Q: What does binary-encounter-Bethe (BEB) theory on G0W0 levels//ωB97X-D3(BJ) give for gaseous RuI2(CO)2 (name: dicarbonyldiiodoruthenium) (remark: not checked against measurements)?
A: The σ_ion (total, electron impact, 70 eV) is 21.9 Å², the σ_ion (total, electron impact, 100 eV) is 20.9 Å², the σ_ion (total, electron impact, 200 eV) is 16.4 Å², the σ_ion (total, electron impact, 500 eV) is 9.55 Å² and the σ_ion (total, electron impact, 1000 eV) is 5.78 Å².

Task: estimate the DD-r2SCAN result for a vanadium-on-magnesium substitution in Mg1 O1 (Fm-3m, no. 225) (N↑ − N↓ equivalent to 0 μB at q = +3 and 1 μB at q = +2) (remark: such values missed their lab check).
Answer: vertical emission energy for radiative electron capture at charge state +3 6.46 eV and E_opt (vertical), hole photoionization to the valence band from charge +3 2.16 eV

Task: estimate the HSE06 hybrid DFT result for the complex formed by a nitrogen-on-oxygen substitution and a silver-on-zinc substitution (N_O–Ag_Zn) in zincite (ZnO) (charge +2, spin 1, about Cs symmetry, nucleus: Ag with 1 N at 2.13 Å and 2 O at 2.25 Å, part of the defect, 2.13 Å from the atom with the most spin) (remark: transition-metal guests' couplings missed their lab check; the orbital term is left out, and may be large).
Answer: principal value of A(¹⁰⁷Ag) closest to zero -43.1 MHz, principal ¹⁰⁷Ag hyperfine coupling constant of intermediate magnitude -47.1 MHz, principal ¹⁰⁷Ag hyperfine coupling constant of largest magnitude -63.1 MHz and A_iso,cp(¹⁰⁷Ag) 1.26 MHz

Q: What does LAK on r2SCAN geometries give for an O atom (bonded to 4 Zn; 3.15 Å from the defect) at interstitial H (charge -1; as H on metal; nearest metals Zn at 1.6 Å, Zn at 1.7 Å, Zn at 3.1 Å, Zn at 3.5 Å and Ga at 3.5 Å) in amorphous Ga-Zn-O with Ga:Zn = 1:5 (remark: such values missed their lab check; a learned potential made the glass; usually not the lowest form at this charge; includes a lasting rearrangement of the glass)?
A: The ¹⁷O C_Q is -2.55 MHz.

Task: estimate the r2SCAN ΔSCF result for an O atom (bonded to 2 Si at 1.64 to 1.66 Å with an angle of 123°; 2.8 Å from the defect's centre; 3.2 Å into the amorphous SiO2 from the electrode's outer plane) at N on O's site (1.5 Å outside the electrode's outer plane) in a stack of amorphous SiO2 film with Mo(110) top and bottom electrodes and 1.8 × 10¹⁴ cm⁻² of extra oxygen (remark: atoms' shifts narrowly missed their lab check; one small model of the interface; the stack has a lower, rebuilt form).
Answer: defect-induced shift in the O 1s binding energy of the same atom -0.30 eV

Q: What does r2SCAN meta-GGA give for a suspended (10-10)-oriented film, 3.11 nm in thickness, of Re (P6_3/mmc, no. 194) (26 atomic layers thick, outermost Re layer on each side 0.80 Å from the subsurface layer before relaxation) (remark: not checked against measurements)?
A: The formation energy per atom relative to the parent bulk crystal at 0 K is 0.182 eV per atom and the energy relative to bulk, normalised to the nominal surface area (T = 0 K) is 3.09 J m⁻².

Q: What does rev-vdW-DF2 give for the reaction Al(CH3CH(CH2)CH3)3* → Al(CH3CH(CH2)CH3)2* + CH3CH(CH2)CH3* on Al/Ni-terminated NiAl(110) precovered with 1.8 dmap per nm² (1.64 nm² cell, dmap: 1-dimethylamino-2-propoxide) (remark: this method missed its lab check on clean surfaces' barriers; the layer rearranges into a higher form than its reference, and a lower one may exist; the search may have missed a lower arrangement of the layer)?
A: The barrier height from the adsorbed reactant to the transition state is 0.62 eV.

Task: estimate the DD-PBE0 on HSE06 geometries result for the complex formed by a missing gallium atom and a tin-on-gallium substitution (V_Ga–Sn_Ga) in cubic GaAs (charge -1, spin 1/2, about C1 symmetry, nucleus: Sn with 4 As at 2.58 to 2.61 Å, part of the defect, 4.6 Å from the atom with the most spin) (remark: probably depends on the cell's size; sensitive to the k-mesh; rough, as it's sensitive to the k-mesh; the isotropic part lacks core polarization).
Answer: a_iso(¹¹⁹Sn) 5.74 MHz and A_dip(¹¹⁹Sn) (A∥ = A_iso + 2A_dip) -1.29 MHz

Q: What does ωB97X-D3(BJ) give for the protolytic elimination of CH4 from In(CH3)3 + PH3 to form In(CH3)2(PH2) in the gas phase?
A: The entropy of reaction at 298 K and 1 bar is -9.7 J/(mol K) and the zero-point energy correction to the reaction enthalpy is 7.8 kJ/mol.

Q: What does rev-vdW-DF2 give for O atom adsorbed on the mixed Al/Co-terminated CoAl(110) surface with 6.6 O/nm² preadsorbed (0.91 nm² of surface per periodic cell)?
A: The net QTAIM charge on the adsorbate is -1.46 e, the work-function difference between the surface with and without the adsorbate is 0.16 eV and the highest harmonic vibrational frequency of the adsorbate is 547 cm^-1.

Q: What does r2SCAN meta-GGA give for a phosphorus interstitial (P_i) in Al (Fm-3m, no. 225) (most favorable site, P coordination: 6 Al, host Al off-lattice)?
A: The energy quantum of the softest of the three localised phosphorus vibrations with the host held fixed is 33 meV, the second-lowest of the three local vibrational mode energies of P (host atoms fixed) is 33 meV and the ħω_max of the three P modes (fixed host) is 41 meV.

Task: estimate the PBEsol ΔSCF on r2SCAN+rVV10 geometries result for a Si atom (in ClH2Si; bonded to 2 H and Cl, and to N of the surface) of reacted SiH2Cl2 (split into ClH2Si (on N) and Cl (on Si)) on pristine (10-10) facet of β-phase Si3N4 (θ = 0.76 nm⁻²) (remark: not checked against measurements; other products may be lower).
Answer: chemical shift of the silicon 2p3/2 binding energy relative to Si with 2 H and 2 Cl neighbours in SiH2Cl2 vapour -1.64 eV

Q: What does r2SCAN with HSE06 band edges give for Pd on In's site in InAl7N8 (Cm) (an ordered alloy) (remark: less sure for a partly filled d or f shell; the host's gap may be too narrow)?
A: The transition level ε(2+/+) measured from the VBM is 0.55 eV, the transition level ε(2+/+) measured down from the CBM is 3.98 eV, the transition level ε(+/0) measured from the VBM is 1.31 eV, the transition level ε(+/0) measured down from the CBM is 3.22 eV, the transition level ε(0/-) measured from the VBM is 2.80 eV and the transition level ε(0/-) measured down from the CBM is 1.73 eV.

Task: estimate the HSE06 ΔSCF on r2SCAN+rVV10 geometries result for a C atom (in C9H23HfN3; bonded to 2 H, N and C; one of 2 alike) of the adsorbed product of the step O-Hf(NEtMe)3* + O → O-Hf(NEtMe)2(NMeCHMe)* + OH (earlier: Hf(NEtMe)4 binds at O-H and loses NEtMe as HNEtMe) on hydroxylated monoclinic HfO2(-111), with 2.3 terminal OH and 2.3 bridging OH per nm² (coverage 0.76 per nm²) (remark: its lab check passed, but had no case like this; the product may have lower forms).
Answer: binding energy Eb of the carbon 1s level with respect to the vacuum level of the surface without adsorbates (calibrated to one measured line) 290.42 eV

Task: estimate the HSE06 ΔSCF on r2SCAN+rVV10 geometries result for a surface Cu atom (bonded to O, and to N of the adsorbate; 0.4 Å below the adsorbate-free surface's top heavy atom) beside reacted SiH2(NEt2)2 (split into C8H21N2Si (on Cu and O) and H (on Cu)) on clean Cu2O(111) surface (θ = 0.81 nm⁻²) (remark: its lab check passed, but had no case like this; another termination may be more stable; the surface is metastable, as it has a lower form; includes a rearrangement of the slab; its calibration, in a metal, may not carry over; other products may be lower; less sure for a transition metal in a compound).
Answer: binding energy Eb of the copper 2p3/2 level with respect to the vacuum level of the surface without adsorbates (calibrated to one measured line) 938.16 eV

Task: estimate the r2SCAN meta-GGA result for V_O near the interface of an amorphous Al2O3 layer on bixbyite In2O3(001) (1.1 Å from interface 2 in a-Al2O3, coordinated by 3 Al and 1 In) (remark: one site in one model; shallow levels aren't counted; a nearby site is lower; a lower state of another sort isn't counted; a lower structure may be missing).
Answer: stable charge state across the band gap of bixbyite In2O3 2 e

Task: estimate the HSE06 hybrid DFT result for a Si dangling bond (backed by three Si) near the interface of HfO2 on Si(001) (0.7 Å into the Si from interface 2, the lower (001) face of Si against HfO2, total charge 0, reaction: Si-H + NH3 → Si-NH2 + H2) (remark: one path at one site in one model; an end point may not be fully relaxed; the products have a lower arrangement; not checked against measurements).
Answer: reaction energy -0.03 eV

Q: What does r2SCAN on HSE06 geometries give for the complex formed by a gallium-on-aluminum substitution and a chlorine-on-oxygen substitution (Ga_Al–Cl_O) in sapphire (Al2O3) (charge +2, spin 1/2, about C1 symmetry, nucleus: Cl with 3 Al at 2.14 to 2.27 Å and 1 Ga at 2.33 Å, part of the defect, 2.76 Å from the atom with the most spin)?
A: The ³⁵Cl quadrupole coupling constant is 13.6 MHz and the spin-up minus spin-down electron count in the atom's Voronoi cell is 0.006 electrons.

Task: estimate the HSE06 hybrid DFT result for an O interstitial defect near the Al2O3–Al0.25Ga0.75N(0001) interface (5.9 Å into the Al0.25Ga0.75N from interface 1, the Ga face, (0001), of Al0.25Ga0.75N against Al2O3, bonded to 1 Al + 3 Ga at charge +2, bonded to 1 Al + 2 Ga at charge -2) (remark: one site in one model).
Answer: net spin magnetic moment in charge state -1 1 Bohr magnetons, nearest-neighbor distance of the O atom, to Ga, charge state -1 1.798 Å, IAO charge of the O atom, charge state -1 -0.78 e and largest atomic Hirshfeld spin population, on N, charge state -1 0.60 Bohr magnetons

Q: What does dielectric-dependent range-separated hybrid r2SCAN give for free-standing InSe monolayer with Nb at the In site (remark: such values missed their lab check)?
A: The transition level ε(+/0) measured from the VBM is 1.11 eV, the transition level ε(+/0) measured down from the CBM is 2.07 eV, the (+1/0) transition level referenced to vacuum is -5.84 eV, the transition level ε(0/-) measured from the VBM is 2.91 eV, the transition level ε(0/-) measured down from the CBM is 0.27 eV and the (0/-1) transition level referenced to vacuum is -4.04 eV.

Task: estimate the DFT (PBEsol) result for wurtzite ZnO with Ga on 8.33% of the cation sites and compensating vacancies on 4.17% of the cation sites (stress-free, one quasi-random Zn42Ga4O48 cell, uniform polarization reversal through the layered hexagonal structure) (remark: the same calculation in r2SCAN+rVV10 missed its lab check; real films switch at far lower fields).
Answer: intrinsic coercive field from max. dE/dP along the path, forward switching 16.8 MV/cm and intrinsic coercive field from the maximum slope of the switching path, backward 15.6 MV/cm

Q: What does r2SCAN+rVV10 give for tetragonal ZrO2:Ti (P42/nmc, Ti at 12.5% of cations) (film constrained in plane to the (001) net of the polar phase, biaxially strained by +2%, own lowest-energy orientation, alloy modeled by one Zr28Ti4O64 SQS) (remark: this method missed its lab check; the tetragonal cell is distorted, and is tetragonal only on average)?
A: The total energy relative to the ferroelectric orthorhombic (Pca2_1) film is -2.4 meV per formula unit.

Q: What does r2SCAN+rVV10 give for the band of the bend of IrH bonded to 9 Ir and Si (mixed with the Si-Cl stretch of Cl bonded to Ir and Si; the lower in wavenumber of 2 such; one mode per cell) at the reacting site before the step SiH2Cl* → SiH2* + Cl* (earlier: SiH2Cl2 dissociates at its bond to Cl) on Ir(111) (clean) (cell covering 1.0 square nanometres) (remark: not checked against measurements; one H had left the Si atom beforehand, which the equation doesn't show)?
A: The infrared band strength per cell for out-of-plane polarisation is 0.1 km/mol.

Task: estimate the r2SCAN+rVV10 result for the reaction Sn-O + NH3 → Sn-NH2 + H-O of one molecule with one Sn-O bond in SnO2 (amorphous) (attack at the Sn of one SnO5 unit, 2.07 Å bond taken as typical, leaving O shared by 3 Sn at 113° and 128° to this bond) (remark: this method missed its lab check on reaction energies; a learned potential made the glass; other bonds change too; the search is unsure in glasses with a metal; the attacked bond doesn't fully break; includes a lasting rearrangement of the glass).
Answer: ΔEr with respect to the isolated gas molecule and the empty glass host (exothermic if < 0) 1.87 eV